DFT results

formula; system; theory; remark; ΔE_diss(0 K) [eV]
gas-phase dissociation Ga(allyl)Me2⁺ → Ga(allyl)Me + CH3⁺; -; ωB97M-V//ωB97X-D3(BJ); not checked against measurements; 5.40
the gas-phase dissociation TiCl3(SMe)⁻ → TiCl2(SMe) + Cl⁻; -; ωB97M-V//ωB97X-D3(BJ); "not checked against measurements; unsure, as CCSD(T) disagrees"; 3.10
gas-phase fragmentation of the Si(O)H2⁻ anion to Si(O)H⁻ and atomic hydrogen; -; ωB97M-V//ωB97X-D3(BJ); not checked against measurements; 2.20
gas-phase dissociation ZnEt(NHMe)⁺ → Zn(NHMe)⁺ + C2H5; -; ωB97M-V//ωB97X-D3(BJ); "not checked against measurements; a ground state's spin is unsure"; 2.94
gas-phase dissociation ZrCl(OEt)⁺ → Zr(OEt)⁺ + Cl; -; ωB97M-V//ωB97X-D3(BJ); not checked against measurements; 4.71
gas-phase dissociation InMe(PH3)⁺ → In(PH3) + CH3⁺; -; ωB97M-V//ωB97X-D3(BJ); not checked against measurements; 5.21
gas-phase dissociation SnH3(tBu)⁺ → SnH3 + tBu⁺; -; ωB97M-V//ωB97X-D3(BJ); not checked against measurements; 0.90
the gas-phase dissociation SeBr3⁺ → SeBr2⁺ + Br; -; ωB97M-V//ωB97X-D3(BJ); not checked against measurements; 1.66
the gas-phase dissociation CF3COMe⁺ → CF3CO + CH3⁺; parent molecule: 1,1,1-trifluoroacetone; ωB97M-V//ωB97X-D3(BJ); not checked against measurements; 3.13
gas-phase dissociation CF3CH2OH⁻ (in loosely held pieces) → CF3CHOH⁻ (rearranged) + H; parent molecule: 2,2,2-trifluoroethanol; ωB97M-V//ωB97X-D3(BJ); "not checked against measurements; the ion is at best metastable"; 1.39
the gas-phase dissociation SOCl2⁺ → SCl2⁺ + O; -; ωB97M-V//ωB97X-D3(BJ); not checked against measurements; 3.02
anion dissociation (HfCl4(OH2)⁻ → HfCl3(OH2) + Cl⁻, gas phase); -; ωB97M-V//ωB97X-D3(BJ); not checked against measurements; 2.51
anion dissociation (MoF5(OH)⁻ → MoF4(OH) + F⁻, gas phase); -; ωB97M-V//ωB97X-D3(BJ); not checked against measurements; 3.89
gas-phase dissociation BCl3(py)⁻ → BCl3⁻ + pyridine; py: pyridine; ωB97M-V//ωB97X-D3(BJ); not checked against measurements; 2.08
gas-phase dissociation Si(nPr)Cl2⁺ → SiCl2⁺ + nPr; -; ωB97M-V//ωB97X-D3(BJ); not checked against measurements; 4.53
gas-phase elimination of atomic hydrogen from SbH2⁺ yielding SbH⁺; -; ωB97M-V//ωB97X-D3(BJ); not checked against measurements; 2.57
gas-phase dissociation MoO2Cl(OEt)⁺ → MoOCl(OEt) + O⁺; -; ωB97M-V//ωB97X-D3(BJ); "not checked against measurements; the ion is at best metastable"; 9.39
gas-phase dissociation SbMe2(NCO)⁻ → SbMe(NCO)⁻ + CH3; -; ωB97M-V//ωB97X-D3(BJ); not checked against measurements; 1.55
the gas-phase dissociation RhMe(CO)3⁻ → Rh(CO)3⁻ + CH3; -; ωB97M-V//ωB97X-D3(BJ); not checked against measurements; 1.11
CF2ICF2 + I⁺ dissociation channel of the isolated, rearranged CF2ICF2I⁺ ion; parent molecule: tetrafluoro-1,2-diiodoethane; ωB97M-V//ωB97X-D3(BJ); not checked against measurements; 2.91
W(NO)⁺ → W⁺ + NO (gas phase); -; ωB97M-V//ωB97X-D3(BJ); "not checked against measurements; a ground state's spin is unsure"; 2.36
the gas-phase dissociation PtO2⁺ → PtO⁺ + O; -; ωB97M-V//ωB97X-D3(BJ); "not checked against measurements; unsure, as CCSD(T) disagrees; the double hybrid and the other functionals disagree; spin-contaminated"; 2.65
TiH2(SH) + H⁺ dissociation channel of the isolated, rearranged TiH3(SH)⁺ ion; -; ωB97M-V//ωB97X-D3(BJ); not checked against measurements; 8.18
Mg(SH) + SH⁺ product channel in the gas-phase dissociation of Mg(SH)2⁺; -; ωB97M-V//ωB97X-D3(BJ); not checked against measurements; 4.68